AlScBeSe₄ (space group I4̄) by BEEF-vdW => lowest ω_opt(Γ) (< 0 if imaginary) 73.90 cm⁻¹
HBr phase III (space group Cmc2₁), at 1 GPa by vdW-DF-cx => lowest ω_opt(Γ) (< 0 if imaginary) 57.43 cm⁻¹
Mn₂SrSb₂ (space group P3̄m1), -2% biaxial strain in the (0001) plane by HSE06 (remark: not the ground state; doubtful: it relaxed to a cell whose proportions differ from the given one's by over 8%) => lowest ω_opt(Γ) (< 0 if imaginary) 66.46 cm⁻¹
WVNbTi (space group F4̄3m), -1.5% biaxial strain in the (001) plane by r²SCAN => lowest ω_opt(Γ) (< 0 if imaginary) 157.9 cm⁻¹
BaSb₂Al₂O₇ (space group R32), -2.4% uniaxial strain along [11-20] by PBEsol => lowest ω_opt(Γ) (< 0 if imaginary) 43.54 cm⁻¹, mean high-frequency relative permittivity 3.549, zero-frequency electronic refractive index (directional average) 1.884
GaTi₃C (space group Pm3̄m) by PET-OMat-S (machine-learned potential) => lowest ω_opt(Γ) (< 0 if imaginary) 167.5 cm⁻¹
high-pressure clinoenstatite (MgSiO3) (space group C2/c), -0.75% biaxial strain in the (001) plane by r²SCAN => lowest ω_opt(Γ) (< 0 if imaginary) 171.0 cm⁻¹
Al₄NPAs₂ (space group P4̄2m), -2% biaxial strain in the (001) plane by PET-MAD-S 1.6 (machine-learned potential) => lowest ω_opt(Γ) (< 0 if imaginary) 118.1 cm⁻¹